First-principles data

The point defect W_Sc (8-fold site) in AgPt3Sc4 (R-3m) (1 of 16 replaced) was studied in r²SCAN+SOC (remark: doubtful: it includes the strain energy of another functional's geometry), where its ΔE_sub equals 3.46 eV. MnCoPtNi (Pmmm) was studied in r2SCAN meta-GGA, where its lattice parameter a equals 3.655 Å, its lattice constant b equals 3.746 Å and its c equals 3.765 Å. A neutral La interstitial in MgLa14Bi (P4/mmm) (32-atom cell) was studied in MN15-L, where its N(E) within ~0.4 eV of EF equals 1.323 states/eV per atom. RuTa2Si2 (C2/m) was studied in GAM, where its N(E) within ~0.4 eV of EF equals 0.464 states/eV per atom. Within GGA-PBEsol, the (11-20) surface plane of Bi2PtNi (P-3m1) (10.7 Å thick layer) is found to have a N(E) within ~0.2 eV of EF of 0.575 states/eV per atom. The point defect Na_Ni in In3Ni2 (P-3m1) (1 of 12 replaced) was studied in GGA-PBEsol, where its N(E) within ~0.4 eV of EF equals 0.351 states/eV per atom. Within r2SCAN meta-GGA, the (0 0 1) surface plane of Zn2AuLa (Cmcm) (6.8 Å thick layer) is found to have a surface energy of 1.05 J/m². In experiments on SnS2 (P-3m1), the band gap is 2.2 eV (n-type). Within HISS, 2H-SnS2 (P-3m1) is found to have a calculated largest energy gap near the Fermi level of 2.684 eV and a calculated E_LUMO − E_HOMO of 2.684 eV.